Simulation summary

Crystal  Symmetry  System  Theory  Remark  Result
clean anatase TiO2(101)  -  Cl atom (in Cl2Hf; bonded to Hf, and to Ti of the surface) of the adsorbed product of the step HfCl3* → HfCl2* + Cl* (earlier: HfCl4 dissociates at its bond to Cl), coverage 0.86 per nm²  HSE06 ΔSCF on r2SCAN+rVV10 geometries  not checked against measurements; the product may have lower forms  Cl 2p3/2 core-electron binding energy shift (ΔCEBE) relative to Cl bound to Hf in an isolated HfCl4 molecule -1.84 eV
neutral Si atom interacting with a neutral P atom in vacuum  -  lowest electronic state found, relative to the separate atoms  scalar-relativistic LDA  not checked against measurements  potential energy of interaction with the atoms 0.4 Å apart 1023.0 eV; potential energy of interaction with the atoms 0.45 Å apart 772.3 eV; potential energy of interaction with the atoms 0.5 Å apart 568.3 eV; potential energy of interaction with the atoms 0.6 Å apart 321.0 eV; potential energy of interaction with the atoms 0.7 Å apart 193.3 eV; potential energy of interaction with the atoms 0.8 Å apart 123.0 eV
the fifth intermediate in the aqueous cleavage of the Si-N bond of Si(NH2)2F-NHSiH3 (a cluster model of silicon nitride) by F⁻  -  6 further explicit waters, etchant at 1 mol/L, associative path; at this point: adduct  ωB97M-V/SMD//B3LYP-D4  -  Si–N(leaving group) Wiberg bond index 0.60; IAO charge on the central Si atom 1.83 e; IAO charge on the leaving N -1.16 e; WBI(Si–O, new bond) 0.62
polar orthorhombic (Pca2_1) Hf0.5Zr0.5O2, Sc on 6.25% of cation sites, compensating O vacancies on 1.56% of O sites, uncompensated O vacancies on 1.56% of O sites  -  stress-free, one quasi-random Hf15Zr15Sc2O62 cell  PBEsol  not checked against measurements  bulk modulus K (VRH) 206 GPa; Hill-averaged shear modulus 100 GPa
electron attachment to an isolated InCl(NH2)2 molecule with dissociation into neutral InCl(NH2) and the NH2⁻ anion  -  -  B2GP-PLYP-D3(BJ)//ωB97X-D3(BJ)  not checked against measurements  thermodynamic threshold (T = 0 K) 2.30 eV
diamond (100) surface, initially bare with (2×1) symmetric dimers, with 2.0 × 10¹⁴ H atoms/cm² adsorbed  -  removal of one surface atom as CH2(g), 1.01 nm² cell  r2SCAN+rVV10  not checked against measurements; an upper bound; its electronic state is in doubt; r2SCAN+rVV10's magnetism here may be an artefact  removal energy at the easiest site found, with any ligands taken from the surface 10.15 eV
one H sitting in an O vacancy of amorphous In-Zn oxide having In:Zn = 2:1  -  mean over 3 sites with 2 In + 2 Zn around the site  HSE06  a learned potential made the glass; not checked against measurements; the RPA puts such levels lower in energy; leaves out sites that trap nothing; some of its traps are shallow in r2SCAN, and may ionise in a larger cell  (+1/-1) defect level below the bottom of the conduction band -1.51 eV; E_CBM − ε(+1/-1), with any energy-lowering hop made in each charge state -1.57 eV
amorphous HfO2 with a surface fluorine density of 6.7 nm⁻²  -  surface Hf atom (bonded to 5 O and F; 3.2 Å below the surface's top heavy atom; one of 2 alike)  r2SCAN ΔSCF on r2SCAN+rVV10 geometries  its lab check passed, but had no case like this; one small patch, and a learned potential made the glass; the surface is metastable, as it has a lower form; its calibration, in a metal, may not carry over; less sure for a transition metal in a compound  Hf 4f7/2 XPS binding energy on the vacuum scale with single-line experimental calibration 22.53 eV
amorphous In-Ga-Zn oxide (In:Ga:Zn = 3:1:2)  -  In atom (bonded to 6 O at 1.99 to 2.54 Å), defect-free, quenched sample 7  HSE06 on r2SCAN geometries  such values missed their lab check, which had only other elements; a learned potential made the glass  ¹¹⁵In C_Q -455 MHz
h-BN  P63/mmc, No. 194  Re dopant on a B site (Re_B)  HSE06  -  0–0 transition energy for electron capture starting from charge state +1 3.24 eV; reorganization energy for electron capture by the q = +1 defect 0.48 eV; average phonon energy ⟨ħω⟩ for electron trapping at a defect of charge +1 111 meV; classical barrier for nonradiative electron capture in the +1 charge state 4.01 eV; peak emission energy Eem for electron capture at charge +1 (if radiative) 2.77 eV; FWHM at 300 K of the luminescence from electron capture by a centre of charge +1 0.55 eV
NiAl  Pm-3m, No. 221  Ti-C pair (Ti on Al's site and C off-centre on a vacant Ni site), CsCl type structure, 108-site supercell, 4.54 Å apart, on lattice sites 4.75 Å apart, sharing no host neighbours, C beside 1 Ni and 4 Al  r2SCAN  not checked against measurements; the lone C has another site of nearly the same energy; may include binding to the vacancy beside C  binding energy (positive for attraction) 0.036 eV
(111) surface of CaF2  -  reaction Ca* + 2 F* + 2 Al(CH3)3(g) → Ca vacancy + Ca(CH3)2(g) + 2 AlF(CH3)2(g) at a top Ca atom (originally bonded to 7 F), 1.52 nm² cell  r2SCAN+rVV10  this method missed its lab check on which materials etch  total reaction energy per atom removed 7.83 eV
tetragonal P42/nmc phase of ZrO2 in which silicon replaces 12.5% of the cations and fills consecutive cation planes normal to the polar phase's a axis one at a time  -  stress-free, Zr28Si4O64 cell  r2SCAN  the same calculation in r2SCAN+rVV10 missed its lab check; the tetragonal cell is distorted, and is tetragonal only on average  mean strain-clamped static permittivity, electronic plus ionic 29.1; minimum principal static dielectric constant (clamped, constant strain) 19.0; intermediate principal static dielectric constant at constant strain 32.8; largest principal static dielectric constant at fixed strain 35.6
CoSi2  Fm-3m  Al on Si's site  optB86b-vdW on r2SCAN geometries  not checked against measurements  solution energy of Al relative to bulk Al and bulk Si 0.10 eV
extra H atom at an interstitial site near the amorphous HfO2/amorphous InGa3Zn2O8 interface  -  0.9 Å into the amorphous InGa3Zn2O8 from interface 1, bonded to 1 O at charge +1, bonded to 1 O at charge -1  HSE06  one site in one model; one charge is only metastable; includes a wider rearrangement of the stack; the H stays a proton, with its electrons on the stack's own atoms; this method missed its lab check  Fermi level above the amorphous HfO2 VBM at which charge states +1 and -1 have equal formation energy 3.42 eV; trap level (+1/-1) below EC of a-HfO2 2.13 eV
WF6  Pnma, No. 62  -  rev-vdW-DF2  not checked against measurements; has imaginary modes  Gibbs formation energy at 200 °C under 1 bar F2, from solid W, harmonic phonons -2.449 eV per atom; Gibbs formation energy at 300 °C under 1 bar F2, from solid W, harmonic phonons -2.387 eV per atom; Gibbs formation energy at 400 °C under 1 bar F2, from solid W, harmonic phonons -2.327 eV per atom
OH-terminated amorphous SiO2 (4.1 OH nm⁻²)  -  reaction [C2H3O2]* + Hf(OiPr)4 → OiPr* + [C2H3O2]Hf(OiPr)3 (Hf(OiPr)4 = tetraisopropoxohafnium) at a full inhibitor layer of acetic acid (bound by AcOH + OH* → C2H3O2* + H2O; 3.4 per nm²), less one molecule per cell,, 1.45 nm² cell  r2SCAN+rVV10  not checked against measurements; one patch of a glass that a learned potential made; the slab has a lower form  reaction energy from the separated reactants to the adsorbed products -1.71 eV; energy of the separated products relative to the separated reactants -0.34 eV
amorphous In-Ga-Zn oxide (In:Ga:Zn = 4:2:3)  -  Zn atom (bonded to 4 O at 1.89 to 2.09 Å), defect-free, quenched sample 6  LAK on r2SCAN geometries  such values missed their lab check; a learned potential made the glass  nuclear quadrupole coupling constant C_Q of ⁶⁷Zn 20.1 MHz
OH-terminated α-Al2O3(0001) with a bridging-OH coverage of 15.3 per nm²  -  reaction O-H* + AlMe3 → O-AlMe2* + CH4 (first ligand exchange), 1.37 nm² cell  r2SCAN+rVV10  -  R(H-C) in the transition-state geometry, new bond 1.50 angstrom; R(Al-O) in the transition-state geometry, new bond 1.98 angstrom; TS bond length of the O–H bond that is cleaved 1.15 angstrom; TS bond length of the Al–C bond that is cleaved 2.17 angstrom; lower bound on the imaginary frequency of the transition state 926 cm^-1
antipolar orthorhombic (Pbca) HfO2 with Gd on 6.25% of the cation sites and Nb on 6.25% of the cation sites  -  stress-free, one quasi-random Hf28Gd2Nb2O64 cell  LDA  not checked against measurements  shortest cell edge in the pseudocubic setting 4.966 angstrom; median of the three pseudocubic lattice parameters 5.017 angstrom; longest edge of the pseudocubic cell 5.186 angstrom
additional Ru atom in phosphosilicate glass (PSG) containing one P atom for every eight Si atoms  -  charge -1, Fermi level at mid-gap, mean over cells' lowest sites  DD-PBE0 on r2SCAN geometries  not checked against measurements; the glass is a bond-switching model; this method may prefer other sites  solution energy with a gas-phase Ru atom as reference 1.36 eV
gas-phase reaction AlMe2(StBu) → AlMe2 + StBu  -  -  a collision-limit estimate on PBE0-D3(BJ)  not checked against measurements  log10 of an upper bound on the high-pressure rate constant in s⁻¹ at 200 °C -22.2; log10 of an upper bound on the high-pressure rate constant in s⁻¹ at 300 °C -15.0; log10 of an upper bound on the high-pressure rate constant in s⁻¹ at 400 °C -10.0
gaseous ReMe⁻  -  sextet, anion of: methylrhenium  r2SCAN-D4//ωB97X-D3(BJ)  the quartet is spin-contaminated, so the true gap may differ much  electronic energy gap (quartet minus sextet) 0.30 eV
hydroxylated monoclinic ZrO2(-111), with 4.5 bridging OH per nm²  -  HfCl4 adsorbed on a full inhibitor layer of ethanol (bound by EtOH + OH* → C2H5O* + H2O; 4.5 per nm²), 1.33 nm² cell  transition-state theory on ωB97M-V//r2SCAN+rVV10  not checked against measurements; with estimated vibrations  log10 of the rate constant for non-dissociative desorption in s⁻¹ at 150 °C 11.6; log10 of the rate constant for non-dissociative desorption in s⁻¹ at 250 °C 12.5
bare (100) face of MgO  -  surface Mg atom (bonded to 5 O, and to N of the adsorbate; 0.1 Å above the adsorbate-free surface's top heavy atom; one of 3 alike) beside intact adsorbed Zr(NEtMe)4, coverage 0.71 per nm²  r2SCAN ΔSCF on r2SCAN+rVV10 geometries  its lab check passed, but had no case like this  XPS chemical shift of Mg 2p3/2 from the substrate component 0.44 eV; initial-state contribution to the Mg 2p3/2 core-level shift relative to the substrate peak 0.43 eV; ΔBE_final(Mg 2p3/2) vs. substrate peak 0.01 eV
V_O in a stack of (001) m-HfO2 between (001) TaC electrodes  -  4.6 Å from the electrode's outer plane at interface 1, in the monoclinic HfO2, at a site bonded to 3 Hf, 7.5×10¹³ per cm²  r2SCAN  one site in one model; not checked against measurements  defect formation energy at the electrode Fermi level, referenced to O2 molecules 6.67 eV; reaction energy for O scavenging from this site by the electrode, interstitial incorporation in its interior (negative = exothermic) 7.88 eV; energy cost of moving oxygen from this site into an existing carbon vacancy in the electrode (negative when favourable) 3.84 eV; reaction energy for moving this site's oxygen atom to the nearer interface (negative = exothermic) 2.67 eV
clean Cu(111)  -  Cl atom (bonded to 3 Cu of the surface; one of 2 alike) of reacted Cl2 (split into 2 × Cl (on Cu)), coverage 1.14 per nm²  r2SCAN+rVV10  other products may be lower  shortest Cl–Cu bond length to the surface 2.35 angstrom; Cl-Cu bond length to surface (max) 2.37 angstrom; vertical distance above the highest heavy atom of the adsorbate-free surface 1.9 angstrom
InGaZnO4  P2/m  vacancy of Ga next to a vacancy of O, with its cations ordered, on the O site with 2 Ga + 2 Zn neighbours at a mean 1.99 Å, net spin 2 μB at charge +1 and 1 μB at charge 0  HSE06  one charge is never the lowest (negative U)  generalized coordinate change ΔQ, charge states +1/0 3.20 amu^½ Å; largest single-atom relaxation between charge states +1 and 0 0.23 angstrom
AgO  P42/mmc  r2SCAN structure  HSE06  -  average carrier speed at the Fermi level 5.18 ×10⁵ m/s
clean Mo(110)  -  MoO2Cl2 adsorbed on a full inhibitor layer of aniline (bound by aniline → C6H6N* + ½ H2; 2.6 per nm²), less one molecule per cell,, 1.54 nm² cell  rev-vdW-DF2//r2SCAN+rVV10  not checked against measurements  E_ads of the molecule (negative = bound) -5.10 eV
clean GaP (110)  -  reaction Zn (adatom) + Ga (top layer) → Zn (top layer) + Ga (adatom) (an adatom's exchange into the top layer), 1.25 nm² cell  r2SCAN+rVV10  -  ZPE contribution to the activation energy -0.02 eV; ΔZPE of reaction -0.01 eV
loss of F⁻ from ZrFCl2 on gas-phase electron attachment to leave neutral ZrCl2  -  -  PBE0-D3(BJ)//ωB97X-D3(BJ)  not checked against measurements  thermodynamic threshold (T = 0 K) 3.46 eV